Computed values

Within r2SCAN, the (113̄) surface of RhZnLa₂O₆ [P2₁/c, No. 14] (terminated by O over 3 O) is found to have an isotropic part of the surface stress tensor (positive for tension) of 1.5 N/m. The (21-30) surface of wurtzite ZnSe [P63mc] (ending in ZnSe over ZnSe) was studied in r2SCAN, where its isotropic part of the surface stress tensor (positive for tension) equals 0.2 N/m. The (100) surface of Ti₄YN₆ [Cmcm, No. 63] (terminated by Ti4YN6 over Ti4YN6) was studied in r2SCAN, where its isotropic part of the surface stress tensor (positive for tension) equals 0.9 N/m. The (10-11) surface of Y5Pt3 [P63/mcm] (ending in half a plane of Y over Pt) was studied in r2SCAN, where its isotropic part of the surface stress tensor (positive for tension) equals 0.8 N/m.